Simulation summary

Q: What does transition-state theory on r²SCAN+rVV10 (no better than guessing on published processes) give for the initial uptake of (cyclopentadienyl)tris(dimethylamido)hafnium after the inhibitor hexanethiol (100 Pa; a layer with a one-molecule gap in each cell wherever it stays) on pristine Cu(111) compared to a-SiO2 with a surface OH density of 4.1 per nm² (precursor at 10 Pa) (remark: this method missed its lab check on sticking probabilities; first steps on ideal surfaces, not a film's selectivity; one patch of a glass that a learned potential made; the slab has a lower form; this approach missed its lab check on selectivity; uptake on Cu(111) is rough)?
A: The log10 of the uptake rate ratio of Cu(111) to SiO2 at 150 °C is -50.9 and the log10 of the uptake rate ratio of Cu(111) to SiO2 at 250 °C is -42.4.